Computed values

* MgAg3In3 (R-3, No. 148): r2SCAN cell volume per atom 22 Å³/atom
* Mg2BiO4 (I4_1/amd, No. 141), neutral point defect Vac(Mg), 28-atom host supercell: HSEsol (remark: doubtful: the run may have ended in a false, metastable or unconverged electronic or spin state) N(E) within ~0.4 eV of EF 0.131 states/eV per atom
* SnGeBi2Se5 (Cm), (010) surface, 11.6 Å film: HSE06 calculated direct band gap 1.533 eV
* SnGe8C (R3m, No. 160): PET-MAD-S 1.6 (machine-learned potential) compression modulus 67 GPa